Computed values

Task: estimate the WC result for trigonal BaSi2 (under biaxial strain of -0.75% in the (11-20) plane).
Answer: electronic density of states near the Fermi level (within about 0.2 eV) 0.336 states/eV per atom and avg. Fermi velocity vF 5.534 10⁵ m/s

Task: estimate the DFT-HSE06 result for Ga2CaTe4 (P-42m).
Answer: calculated smallest direct gap 1.416 eV

Task: estimate the MACE-MPA-0 (machine-learned potential) result for AuCrO2 (Cmcm).
Answer: cell volume per atom 12.7 Å^3/atom

Q: What does DFT-PBEsol give for Al4NbZr (P6/mmm)?
A: The electronic density of states near the Fermi level (within about 0.4 eV) is 0.728 states/eV per atom and the Γ-point frequency of the computational cell's topmost phonon branch is 397.9 cm⁻¹.